Calculated properties

Compound  Space group  System  Method  Remark  Result
Mg4PdZn  C2/m  -  PET-OMat-S (machine-learned potential)  -  bulk modulus B 50 GPa
tetragonal HgCdTe2  I-42d  -  MACE-MPA-0 (machine-learned potential)  -  E_f -0.34 eV atom⁻¹
orthorhombic CuAlSnO4  Imma  -  SevenNet-0 (machine-learned potential)  -  bulk modulus B 127 GPa
AlGaSeS  -  freestanding sheet  HSE06@PBE  -  calculated electronic band gap 2.88 eV
CdSnPSb  R3m  -  DFT (PBE)  -  unit cell dimension a 4.432 Å; lattice constant c 21.93 Å
cubic Cs2CaHgF6  Fm-3m  -  WC  -  E_f -2.73 eV atom⁻¹
Fe2CoNi  Pmmm  -  DFT (PBEsol)  -  unit cell dimension a 2.475 Å; cell parameter along the b axis 3.487 Å; lattice constant c 4.986 Å; crystallographic density D_x 8.849 g cm⁻³; nearest-neighbor distance averaged over all atoms 2.472 Å; smallest interatomic separation 2.472 Å
Hf2ZrSe6  P-3m1  I substituting for Se (site 2 of 3), 1 in 24  DFT (PBE)  doubtful  net magnetic moment of the simulation cell (spin only) 0.050 μB; largest atomic spin magnetic moment 0.015 μB